Computed values

Within HSE06, Mn3O6Sr (space group Cc) is found to have a sizes of the largest moments within atomic spheres (Mn) of 3.34 μB.
Within HSE06, Br3Ce (space group P63/m) is found to have a sizes of the largest moments within atomic spheres (Ce) of 0.99 μB.